## m-HfO$_2$, complex of interstitial hydrogen and hafnium-site aluminum (H$_{\mathrm{i}}$–Al$_{\mathrm{Hf}}$), net spin 1 μB at charge +1 and 0 μB at charge 0
HISS results
remark: the same atoms are lower as another defect; such values missed their lab check
vertical PL energy, conduction band electron captured by the defect at q = +1: 4.20 eV